Computed values

## GaP, germanium at the phosphorus position
DFT-r2SCAN results
net atomic charge of Ge from Bader analysis, defect charge state 0: -0.40 e
net atomic charge of Ge from Bader analysis, defect charge state -1: -0.46 e

## amorphous InGaZnO4 (cooled at 3 K/ps), O atom (bonded to 3 In and 1 Zn at 2.03 to 2.20 Å), defect-free, quenched sample 2
LAK on r2SCAN geometries results
remark: such values missed their lab check; a learned potential made the glass
¹⁷O quadrupolar coupling constant C_Q: -2.26 MHz

## gaseous Ti2(C6H15NSi)2(NMe2)4 in the saturated vapor over solid Ti2(C6H15NSi)2(NMe2)4 (C6H15NSi has SMILES CC(C)(C)[Si](C)(C)[N-2]), P21/c molecular crystal with 2 formula units in the primitive unit cell
r2SCAN+rVV10//rev-vdW-DF2 results
remark: the same calculation in rev-vdW-DF2 missed its lab check on differences between like compounds; melting and decomposition are ignored
mole fraction at the temperature giving a vapor pressure of 1 Torr: 1

## [Zr(C3H4O3)(OH)2(H2O)3] dissolved in water, distorted pentagonal bipyramidal, singlet, ligand bound by 1 alcohol O and 1 carboxyl O; ligand, in any protonation state: L-lactate
B3LYP-D4/C-PCM with no outer waters results
maximum harmonic vibrational wavenumber: 3827 cm⁻¹

## amorphous HfO2 surface bearing 6.7 OH groups per nm², reaction BuPO3H2 → O2P(OH)Bu* + H* (by O-H scission; BuPO3H2 = butylphosphonic acid), 1.19 nm² supercell, gas pressure 10 Pa
transition-state theory on r2SCAN+rVV10 results
remark: this method missed its lab check on sticking probabilities; a lower path may exist; one patch of a glass that a learned potential made; the product can fall back, so it assumes a further step that takes 1 s; with estimated vibrations
base-10 logarithm of the per-site net rate in s⁻¹ at 150 °C, assuming no competing reactions: -0.9
base-10 logarithm of the per-site net rate in s⁻¹ at 250 °C, assuming no competing reactions: -1.0
base-10 logarithm of the per-site net rate in s⁻¹ at 350 °C, assuming no competing reactions: -1.1
base-10 logarithm of the per-site net rate in s⁻¹ at 450 °C, assuming no competing reactions: -2.4

## a-InGaZnO (In:Ga:Zn = 2:1:1), O atom (bonded to 3 In at 2.05 to 2.18 Å), defect-free, melt-quenched sample 2
LAK on r2SCAN geometries results
remark: such values missed their lab check; a learned potential made the glass
¹⁷O quadrupolar coupling constant C_Q: 3.11 MHz

## elementary step cyclo[CH(SiCl3)CHCHCHCH]_ads → Cp_ads + SiCl3_ads at the silicon-terminated Mo3Si(110) surface
RPBE//rev-vdW-DF2 results
remark: the reactant is unbound in this method, so this means little
forward barrier Ea,fwd, referenced to the adsorbed reactant: 0.91 eV

## beta-Si3N4, titanium at the silicon position complexed with a missing nitrogen atom, charge -3, spin 1, on the N site with 3 Si at a mean 1.74 Å, about Cs symmetry, nucleus: Si with 3 N at 1.79 to 1.84 Å and 1 Ti at 2.48 Å, 2.48 Å from the atom with the most spin, mean of 2 alike
PBEsol on HSE06 geometries results
remark: the ground state is unsure; the isotropic part lacks core polarization
Fermi-contact hyperfine coupling a for silicon-29: 45.5 MHz
axial component b of the ²⁹Si hyperfine tensor (A∥ = a + 2b): -1.99 MHz

## excess fluorine atom in a-Ta36Si14N50, avg. over cells, w/o tunneling
PBEsol + harmonic transition-state theory on rescaled r2SCAN geometries and vibrations results
remark: not checked against measurements; a cell of the glass isn't fully settled; for H in metallic glasses such barriers are mostly above the measured ones; a learned potential made the glass; may be off by several orders of magnitude
log10 diffusivity (m²/s, 25 °C): -46.9
log10 diffusivity (m²/s, 100 °C): -38.8
log10 diffusivity (m²/s, 400 °C): -24.4

## gas-phase reaction WBr5 + NH3 → WBr4(NH2) + HBr
transition-state theory on r2SCAN-D4//PBE0-D3(BJ) results
remark: not checked against measurements; spin-orbit coupling is treated only roughly; the barrier from the reactants' complex may be much higher
log10 of the rate per molecule in s⁻¹ at a co-reactant partial pressure of 100 Pa and 200 °C: 0.5
log10 of the rate per molecule in s⁻¹ at a co-reactant partial pressure of 100 Pa and 300 °C: 0.8
log10 of the rate per molecule in s⁻¹ at a co-reactant partial pressure of 100 Pa and 400 °C: 1.1

## aqueous [RuO4], tetrahedral, singlet
ωB97M-V/SMD//B3LYP-D4 with 12 explicit outer waters results
mean total intrinsic atomic orbital (IAO) charge of the outer-shell waters: 0.02 e

## Ca5Ir in Pnma, r2SCAN structure, axes c < a < b
HSE06 + Boltzmann transport with a constant mean free path results
remark: not checked against measurements
transverse orbital magnetoresistance Δρ/ρ at Bλ = 100 T nm (averaged over three axes): 7.6 %
transverse orbital magnetoresistance Δρ/ρ at Bλ = 1000 T nm (averaged over three axes): 110 %
orbital LMR at B × MFP = 100 T nm (mean of three axes): 5.0 %
orbital LMR at B × MFP = 1000 T nm (mean of three axes): 54 %

## tetragonal Zn2SnO4 in P4122, No. 91, calcium at the tin position
r2SCAN with HSE06 band edges results
zero-phonon line for hole capture in charge state -2: 1.67 eV
E_rel (h⁺ capture at q = -2): 0.35 eV
mean energy of the phonons coupled to hole capture by a centre of charge -2: 55 meV
Huang–Rhys factor (lower bound) for hole capture in the -2 charge state: 6.4
ΔEb (classical, nonradiative hole capture, q = -2): 1.24 eV
full width at half maximum of the emission band at 300 K for hole capture at charge -2: 0.37 eV

## zinc blende AlN with Sc on 20.8% of the cation sites, stress-free, one quasi-random Al38Sc10N48 cell
r2SCAN+rVV10 results
average Bader charge per Al atom: 2.49 e
average Bader charge per Sc atom: 1.87 e
average Bader charge per N atom: -2.36 e

## a-InGaZnO (In:Ga:Zn = 5:1:6), O atom (bonded to 2 In and 2 Zn; 3.21 Å from the defect) at an O vacancy holding one H (charge +1; as H on metal; the missing O was bonded to 2 In and 2 Zn; nearest metals Zn at 2.0 Å, In at 2.3 Å, Zn at 2.4 Å, In at 2.5 Å and Zn at 2.9 Å)
LAK on r2SCAN geometries results
remark: such values missed their lab check; a learned potential made the glass
¹⁷O quadrupolar coupling constant C_Q: 2.77 MHz

## asymmetric 52.2° grain boundary (3 -4 0)/(2 -11 10) (Σ75) in fcc Ir
RPBE results
remark: not checked against measurements
grain boundary energy per unit area: 1.67 J/m2

## solid Ga(PMe3)Cl3, molecular crystal, space group P21/m, 2 formula units per primitive cell, hypothetical packing copied from the Al analogue
rev-vdW-DF2 results
remark: this method missed its lab check on differences between like compounds
ΔE_ZPE (gas minus crystal): -3.0 kJ/mol

## clean Co(0001), reaction Ru(tmm)(CO)3 → C7H5O3Ru* + H* (by C-H scission; Ru(tmm)(CO)3 = tricarbonyl(trimethylenemethane)ruthenium) at a full inhibitor layer of 3-hexyne (bound by hexyne → C6H9* + ½ H2; 3.4 per nm²), less one molecule per cell,, 1.47 nm² supercell, gas pressure 10 Pa
transition-state theory on r2SCAN+rVV10 results
remark: not checked against measurements; an unconfirmed saddle; assumes that the H is carried off; the reference layer relaxed to a lower form; with estimated vibrations
base-10 logarithm of the per-site net rate in s⁻¹ at 150 °C, assuming no competing reactions: -1.9
base-10 logarithm of the per-site net rate in s⁻¹ at 250 °C, assuming no competing reactions: -1.8
base-10 logarithm of the per-site net rate in s⁻¹ at 350 °C, assuming no competing reactions: -1.7

## fcc Rh(110) slab with one C adsorbate atom per surface supercell, surface cell area 123 Å²
PBEsol + Boltzmann transport results
remark: the same calculation in r2SCAN missed its lab check
surface diffuseness 1 − p (0 = fully specular): 0.608
one surface's contribution to (ρ − ρ0)d in a thick film, averaged over all current directions: 3.65 μΩ cm nm
(ρ − ρ_bulk)·d per surface of a thick film, current parallel to [1-10]: 3.02 μΩ cm nm
(ρ − ρ_bulk)·d per surface of a thick film, current parallel to [001]: 4.28 μΩ cm nm
σ_diff per defect: 15.6 Å²
Δ(ρd) at 1 defect/nm², relative to the clean surface: 0.94 μΩ cm nm

## gas-phase dissociative ionization e⁻ + Si(OH)(OtBu) → Si(OH)⁺ + OtBu + 2 e⁻
B2GP-PLYP-D3(BJ)//ωB97X-D3(BJ) results
remark: not checked against measurements
thermochemical onset at 0 K: 11.48 eV

## cubic Al3Sc in Pm-3m, No. 221
DFT-r2SCAN results
remark: not checked against measurements
ballistic conductance per cross-sectional area of the bulk crystal for [111] transport at 300 K: 0.546 ×10¹⁵ S/m²

## Si–O bond cleavage in Si(OSiH3)2F-OSiH3 (a cluster model of SiO2) by HF together with H3O⁺ in aqueous solution, with 3 extra water molecules treated explicitly, 1 mol L⁻¹ preassembled etchant, via an associative pathway
ωB97M-V/C-PCM//B3LYP-D4 results
remark: this method missed its lab check
Gibbs free energy of association of the separated reactants into the reactant complex at 25 °C: 45.9 kJ/mol
relative Gibbs energy of TS1 (Si-F bond forming and H transfer, 25 °C, separated reactants taken as zero): 82.1 kJ/mol
ΔG(INT1, adduct) at 25 °C relative to separated reactants: 72.0 kJ/mol
ΔG(separated reactants → TS2) at 25 °C (H transfer): 70.4 kJ/mol
second-intermediate free energy referenced to the free reactants (adduct, 25 °C): 56.0 kJ/mol
Gibbs free energy of the product complex relative to the separated reactants at 25 °C: 28.8 kJ/mol

## polar orthorhombic (Pca21) ZrO2 with Te on 3.12% of the cation sites, stress-free, one quasi-random Zr31TeO64 cell
DFT-HSE06 results
remark: not checked against measurements
mean high-frequency relative permittivity: 4.74

## bare, unpassivated NiSi(010) (space group No. 62, Pnma setting, b shortest), Mg atom (bonded to 5 C, and to 2 Ni and Si of the surface) of intact adsorbed MgCp2, adsorbate coverage of 0.89 per nm²
r2SCAN on r2SCAN+rVV10 geometries results
remark: the thin slab distorts; the surface is metastable, as it has a lower form; partly dissociated, with a bond stretched by over 18%; at best metastable, as a reacted form is lower
Bader charge on Mg in the ground state: 1.59 e
final-state Bader charge of Mg, including the core-hole charge: 1.36 e
Bader electron gain ΔN of the adsorbate in response to core ionization (overestimates the transferred charge): 1.11